Computed values

| formula | symmetry | theory | calculated band gap [eV] |
|---|---|---|---|
| HfNb2 | P-6m2 | HSE06 | 0.00 |